[optB88-vdW] LaIrSn2 (Cmcm) (remark: doubtful: it includes the strain energy of another functional's geometry): formation enthalpy = -0.60 eV per atom
[DFT-r2SCAN] orthorhombic Rh₃Zn (Imm2, #44) (remark: doubtful: it includes the strain energy of another functional's geometry): formation enthalpy = -0.19 eV per atom
[DFT (LDA)] MnNiGa (P63/mmc): formation enthalpy = -0.20 eV per atom
[DFT-PBEsol] rhombohedral NiGe₃S₂Te₂ (R3̄m, #166): formation enthalpy = -0.08 eV per atom
[DFT-PBEsol] trigonal Co₆N (P3̄1m, #162): formation enthalpy = 0.02 eV per atom
[DFT (LDA)] monoclinic In₂Zr₂Se₃S₃ (Pm, #6) (remark: doubtful: it includes the strain energy of another functional's geometry): formation enthalpy = -0.93 eV per atom
[DFT-r2SCAN] BeCu2ZrS4 (I-42m): formation enthalpy = -1.01 eV per atom
[DFT-r2SCAN] rhombohedral MnNi₆ (R3̄m, #166): formation enthalpy = 0.02 eV per atom
[DFT-r2SCAN] rhombohedral Hg₂Zn₃Te₅ (R3m, #160): formation enthalpy = -0.40 eV per atom
[LAK] tetragonal YInOSe₂ (P4/nmm, #129) (remark: doubtful: it includes the strain energy of another functional's geometry): formation enthalpy = -1.99 eV per atom
[DFT-r2SCAN] hexagonal ScTiRu (P6̄2m, #189): formation enthalpy = -0.42 eV per atom
[BEEF-vdW] rhombohedral Cd₂Hg₃Se₅ (R3m, #160): formation enthalpy = -0.30 eV per atom
[DFT-r2SCAN] hexagonal ScV₂B₆ (P6₃/mmc, #194): formation enthalpy = -0.83 eV per atom
[WC] monoclinic Y₂ScBiS₆ (C2/m, #12) (remark: doubtful: it includes the strain energy of another functional's geometry): formation enthalpy = -1.67 eV per atom
[rev-vdW-DF2] hexagonal ZrMoS₂Te₂ (P6̄m2, #187): formation enthalpy = -0.73 eV per atom
[DFT-r2SCAN] Hf5Pd (Cmmm): formation enthalpy = -0.15 eV per atom
[DFT-PBEsol] tetragonal NbW₅Mo₂ (P4/mmm, #123): formation enthalpy = -0.04 eV per atom
[RPA@r2SCAN] rhombohedral LaZrP₂ (R3̄m, #166): formation enthalpy = -1.55 eV per atom
[DFT-HSE06] trigonal Ni₂AuCuSn₄ (P3̄1m, #162) (remark: doubtful: it includes the strain energy of another functional's geometry): formation enthalpy = -0.19 eV per atom
[BEEF-vdW] orthorhombic TiSnTe₄ (Cmc2₁, #36) (remark: doubtful: it includes the strain energy of another functional's geometry): formation enthalpy = -0.37 eV per atom
[DFT (LDA)] InBiSe2 (P4/mmm) (remark: doubtful: it includes the strain energy of another functional's geometry): formation enthalpy = -0.31 eV per atom
[DFT-r2SCAN] triclinic NaCuI₆ (P1̄, #2): formation enthalpy = -0.55 eV per atom
[SevenNet-l3i5 (machine-learned potential)] Zr2Mo2CN3 (Imm2): formation enthalpy = -0.72 eV per atom
[PET-OMat-S (machine-learned potential)] monoclinic Sn₂Hg₃Se₂Te₃ (C2/m, #12): formation enthalpy = -0.16 eV per atom